[HSE06 on r²SCAN geometries] SiC (P63mc), Al on Si's site at the Si core of the basal 30° Shockley partial, 4H polytype, Burgers vector 1/3⟨1-100⟩, line along ⟨11-20⟩, glide plane (0001), core structure: glide set, with its core atoms paired along the line, one defect per 12.3 Å of line (remark: the same calculation in r2SCAN missed its lab check in Si): segregation energy to the dislocation for charge state -1, sign chosen so that positive means attraction = 0.36 eV
[r²SCAN on PBEsol geometries] cubic molybdenum (Im-3m, #229), substitutional Hf on the Mo site at the 1/2⟨111⟩ edge dislocation, Burgers vector 1/2⟨111⟩, line along ⟨112⟩, glide plane (110), one defect per 7.7 Å of line (remark: this method missed its lab check in other metals): Eb to the dislocation, positive if attractive = 0.83 eV
[HSE06 on r²SCAN geometries] cubic elemental silicon (Fd-3m, #227), N_i at the Lomer dislocation, Burgers vector 1/2⟨110⟩, line along ⟨110⟩, glide plane (001), core structure: 5/7 ring, one defect per 15.4 Å of line (remark: the same calculation in r2SCAN missed its lab check; the crystal between the cell's cores is strongly sheared): Eb to the dislocation (Eb > 0 attractive), EF − E_VBM = 0.23 eV = 1.79 eV, Eb to the dislocation (Eb > 0 attractive), EF − E_VBM = 0.93 eV = 2.09 eV
[HSE06 on r²SCAN geometries] hexagonal gallium mononitride (P6₃mc, #186), Mg_i at a pure-edge threading dislocation with b = 1/3⟨11-20⟩, Burgers vector 1/3⟨11-20⟩, line along [0001], glide plane (1-100), core structure: 8 ring, one defect per 10.4 Å of line (remark: the same calculation in r2SCAN missed its lab check in Si; the clean core has a lower form, which was corrected for; the core shifts or is rebuilt, so it depends on the defects' spacing): segregation energy from the bulk (charge state +2) to the dislocation core (charge state 0), Fermi level at mid-gap, sign chosen so that positive means attraction = 3.89 eV, segregation energy to the dislocation for charge state +2, sign chosen so that positive means attraction = 3.83 eV
[dielectric-dependent r²SCAN hybrid on r²SCAN geometries] cubic gallium monoarsenide (F-43m, #216), Mn_Ga substitutional defect at a 30° Shockley partial with Ga core, Burgers vector 1/6⟨112⟩, line along ⟨110⟩, glide plane (111), core structure: glide set, with its core atoms paired along the line, one defect per 16.0 Å of line (remark: the same calculation in r2SCAN missed its lab check in Si; includes the potential of a charged line, which depends on the cell): segregation energy to the dislocation for charge state -1, sign chosen so that positive means attraction = 0.19 eV
[r²SCAN on PBEsol geometries] cubic elemental rhodium (Fm-3m, #225), substitutional Ar (Rh site) at the 1/2⟨110⟩ dislocation of 60° character, Burgers vector 1/2⟨110⟩, line along ⟨110⟩, glide plane (111), one defect per 8.0 Å of line (remark: this method missed its lab check in other metals; relaxed with another moment than this method's): Eb to the dislocation, positive if attractive = 1.45 eV
[RPBE on PBEsol geometries] cubic copper (Fm-3m, #225), substitutional Si on the Cu site at the 1/2⟨110⟩ edge dislocation, Burgers vector 1/2⟨110⟩, line along ⟨112⟩, glide plane (111), one defect per 8.7 Å of line (remark: the same calculation in r2SCAN missed its lab check): Eb to the dislocation, positive if attractive = 0.13 eV
[r²SCAN on PBEsol geometries] W (Im-3m), Co on W's site at the 1/2⟨111⟩ edge dislocation, Burgers vector 1/2⟨111⟩, line along ⟨112⟩, glide plane (110), one defect per 7.7 Å of line (remark: this method missed its lab check): Eb to the dislocation, positive if attractive = 1.48 eV
[r2SCAN meta-GGA] cubic germanium (Fd-3m, #227), H on an interstitial site at the Shockley partial with a 30° angle between Burgers vector and dislocation line, Burgers vector 1/6⟨112⟩, line along ⟨110⟩, glide plane (111), core structure: glide set, with its core atoms paired along the line, one defect per 16.1 Å of line (remark: this method missed its lab check in Si): Eb to the dislocation (Eb > 0 attractive), EF − E_VBM = 0.09 eV = 0.66 eV, Eb to the dislocation (Eb > 0 attractive), EF − E_VBM = 0.23 eV = 0.78 eV
[r²SCAN on PBEsol geometries] Ir (Fm-3m), Cr on Ir's site at the 1/2⟨110⟩ 60° dislocation, Burgers vector 1/2⟨110⟩, line along ⟨110⟩, glide plane (111), one defect per 8.1 Å of line (remark: this method missed its lab check in other metals): Eb to the dislocation, positive if attractive = 0.22 eV
[RPBE] Co (P63/mmc), Mn on Co's site at the prismatic ⟨a⟩ edge dislocation, Burgers vector 1/3⟨11-20⟩, line along [0001], glide plane (1-100), one defect per 8.2 Å of line (remark: the same calculation in r2SCAN missed its lab check in other metals; the guest's moment changes sign between sites or methods): Eb to the dislocation, positive if attractive = 0.71 eV